B6P2AsSb3 (#156) / r2SCAN meta-GGA / Voigt–Reuss–Hill shear modulus 113.4 GPa / Young's modulus E in the Hill approximation 261.4 GPa / second-order elastic constant C11 286.9 GPa / second-order elastic constant C12 51.09 GPa / second-order elastic constant C13 25.86 GPa
KGdSe2 (#166) / DFT (PBEsol) / Voigt–Reuss–Hill shear modulus 23.65 GPa / Young's modulus E in the Hill approximation 58.71 GPa / second-order elastic constant C11 76.31 GPa / second-order elastic constant C12 20.60 GPa / second-order elastic constant C13 22.06 GPa / second-order elastic constant C33 59.68 GPa
GdNiMg4Ge2 (R-3m) / MACE-MPA-0 (machine-learned potential) / Voigt–Reuss–Hill shear modulus 24.13 GPa / Young's modulus E in the Hill approximation 62.84 GPa / second-order elastic constant C11 92.56 GPa / second-order elastic constant C12 40.48 GPa / second-order elastic constant C13 37.05 GPa / second-order elastic constant C33 68.01 GPa
CoMoTi4 (#65) / MACE-MPA-0 (machine-learned potential) / Voigt–Reuss–Hill shear modulus 44.63 GPa / Young's modulus E in the Hill approximation 121.0 GPa / Poisson's ratio (Voigt–Reuss–Hill average) 0.355 / polycrystalline longitudinal sound velocity 5.616 km/s / speed of sound (shear waves, polycrystal) 2.660 km/s / elastic-constant Debye temperature TD 359.7 K
Sr2SnS3 (C2/c) / DFT (PBEsol) / Voigt–Reuss–Hill shear modulus 28.59 GPa / Young's modulus E in the Hill approximation 72.33 GPa / Poisson's ratio (Voigt–Reuss–Hill average) 0.265 / polycrystalline longitudinal sound velocity 4.637 km/s / speed of sound (shear waves, polycrystal) 2.622 km/s / elastic-constant Debye temperature TD 293.2 K
CuMoO4 (#65) / MACE-MPA-0 (machine-learned potential) / Voigt–Reuss–Hill shear modulus 46.88 GPa / Young's modulus E in the Hill approximation 122.8 GPa / Poisson's ratio (Voigt–Reuss–Hill average) 0.309 / polycrystalline longitudinal sound velocity 5.717 km/s / speed of sound (shear waves, polycrystal) 3.003 km/s / elastic-constant Debye temperature TD 438.0 K
WOs2Ni (P4/mmm) / MACE-MPA-0 (machine-learned potential) / Voigt–Reuss–Hill shear modulus 157.0 GPa / Young's modulus E in the Hill approximation 408.6 GPa / second-order elastic constant C11 523.9 GPa / second-order elastic constant C12 223.3 GPa / second-order elastic constant C13 275.6 GPa / second-order elastic constant C33 483.6 GPa
Rb2Cd2AsBi (#99) / r2SCAN meta-GGA / Voigt–Reuss–Hill shear modulus 12.39 GPa / Young's modulus E in the Hill approximation 31.43 GPa / second-order elastic constant C11 50.18 GPa / second-order elastic constant C12 11.12 GPa / second-order elastic constant C13 13.38 GPa / second-order elastic constant C33 31.48 GPa
Pb5SnSe5Te (#156) / PET-MAD-S 1.6 (machine-learned potential) / Voigt–Reuss–Hill shear modulus 22.12 GPa / Young's modulus E in the Hill approximation 57.16 GPa / second-order elastic constant C11 73.69 GPa / second-order elastic constant C12 25.83 GPa / second-order elastic constant C13 37.40 GPa / second-order elastic constant C33 63.17 GPa
Al2Ag4La (#139) / MACE-MPA-0 (machine-learned potential) / Voigt–Reuss–Hill shear modulus 24.33 GPa / Young's modulus E in the Hill approximation 66.22 GPa / second-order elastic constant C11 106.0 GPa / second-order elastic constant C12 79.72 GPa / second-order elastic constant C13 44.21 GPa / second-order elastic constant C33 165.6 GPa
Zn7CdTe8 (#156) / MACE-MPA-0 (machine-learned potential) / Voigt–Reuss–Hill shear modulus 19.43 GPa / Young's modulus E in the Hill approximation 50.94 GPa / second-order elastic constant C11 72.53 GPa / second-order elastic constant C12 35.48 GPa / second-order elastic constant C13 25.57 GPa / second-order elastic constant C33 86.16 GPa
RhPd2Cr (#123) / PET-OMat-S (machine-learned potential) / Voigt–Reuss–Hill shear modulus 89.20 GPa / Young's modulus E in the Hill approximation 225.6 GPa / second-order elastic constant C11 234.7 GPa / second-order elastic constant C12 122.9 GPa / second-order elastic constant C13 119.7 GPa / second-order elastic constant C33 242.0 GPa
Al3Co4V (#123) / MACE-MPA-0 (machine-learned potential) / Voigt–Reuss–Hill shear modulus 68.92 GPa / Young's modulus E in the Hill approximation 183.2 GPa / second-order elastic constant C11 256.4 GPa / second-order elastic constant C12 133.8 GPa / second-order elastic constant C13 163.2 GPa / second-order elastic constant C33 188.9 GPa
MgSc2SiSe6 (R-3) / SevenNet-l3i5 (machine-learned potential) / Voigt–Reuss–Hill shear modulus 26.85 GPa / Young's modulus E in the Hill approximation 68.59 GPa / second-order elastic constant C11 81.43 GPa / second-order elastic constant C12 32.70 GPa / second-order elastic constant C13 34.83 GPa / second-order elastic constant C33 96.64 GPa
chromium diarsenide (#194) / PET-OMat-S (machine-learned potential) / Voigt–Reuss–Hill shear modulus 30.76 GPa / Young's modulus E in the Hill approximation 82.86 GPa / second-order elastic constant C11 96.11 GPa / second-order elastic constant C12 64.89 GPa / second-order elastic constant C13 74.93 GPa / second-order elastic constant C33 278.5 GPa
Nb4Ge4BiSb3 (#107) / PET-OMat-S (machine-learned potential) / Voigt–Reuss–Hill shear modulus 66.19 GPa / Young's modulus E in the Hill approximation 166.9 GPa / second-order elastic constant C11 227.9 GPa / second-order elastic constant C12 36.01 GPa / second-order elastic constant C13 76.12 GPa / second-order elastic constant C33 216.3 GPa
NiTi4 (#87) / EAM (force field) / Voigt–Reuss–Hill shear modulus 33.66 GPa / Young's modulus E in the Hill approximation 91.83 GPa / second-order elastic constant C11 169.6 GPa / second-order elastic constant C12 66.63 GPa / second-order elastic constant C13 102.8 GPa / second-order elastic constant C33 129.9 GPa
Mo2TaSi3C6 (#156) / PET-OMat-S (machine-learned potential) / Voigt–Reuss–Hill shear modulus 76.69 GPa / Young's modulus E in the Hill approximation 203.8 GPa / second-order elastic constant C11 307.3 GPa / second-order elastic constant C12 119.2 GPa / second-order elastic constant C13 137.8 GPa / second-order elastic constant C33 399.7 GPa
Co3Cu7 (Cm) / SevenNet-l3i5 (machine-learned potential) / Voigt–Reuss–Hill shear modulus 60.13 GPa / Young's modulus E in the Hill approximation 163.7 GPa / Poisson's ratio (Voigt–Reuss–Hill average) 0.361 / polycrystalline longitudinal sound velocity 5.562 km/s / speed of sound (shear waves, polycrystal) 2.591 km/s / elastic-constant Debye temperature TD 384.5 K
InMo4Ti (#216) / PET-OMat-S (machine-learned potential) / Voigt–Reuss–Hill shear modulus 58.26 GPa / Young's modulus E in the Hill approximation 157.5 GPa / second-order elastic constant C11 239.1 GPa / second-order elastic constant C12 145.6 GPa / second-order elastic constant C44 67.52 GPa / Poisson's ratio (Voigt–Reuss–Hill average) 0.351
Al2CoPd6 (#69) / SevenNet-0 (machine-learned potential) (remark: doubtful: it relaxed to a cell whose proportions differ from the given one's by over 8%) / Voigt–Reuss–Hill shear modulus 30.92 GPa / Young's modulus E in the Hill approximation 86.64 GPa / Poisson's ratio (Voigt–Reuss–Hill average) 0.401 / polycrystalline longitudinal sound velocity 4.424 km/s / speed of sound (shear waves, polycrystal) 1.800 km/s / elastic-constant Debye temperature TD 248.7 K
WIr2Co (I4/mmm) / MACE-MPA-0 (machine-learned potential) / Voigt–Reuss–Hill shear modulus 180.9 GPa / Young's modulus E in the Hill approximation 457.5 GPa / structural energy difference relative to the Cmcm form 46.09 meV atom⁻¹ / Poisson's ratio (Voigt–Reuss–Hill average) 0.264 / polycrystalline longitudinal sound velocity 5.506 km/s / speed of sound (shear waves, polycrystal) 3.116 km/s
Sc4GaC2Pb (#187) / PET-OMat-S (machine-learned potential) / Voigt–Reuss–Hill shear modulus 54.62 GPa / Young's modulus E in the Hill approximation 134.5 GPa / second-order elastic constant C11 178.1 GPa / second-order elastic constant C12 55.88 GPa / second-order elastic constant C13 29.29 GPa / second-order elastic constant C33 169.2 GPa
AlNi6Se2 (#107) / PET-OMat-S (machine-learned potential) / Voigt–Reuss–Hill shear modulus 53.59 GPa / Young's modulus E in the Hill approximation 141.2 GPa / second-order elastic constant C11 186.9 GPa / second-order elastic constant C12 99.45 GPa / second-order elastic constant C13 99.53 GPa / second-order elastic constant C33 188.1 GPa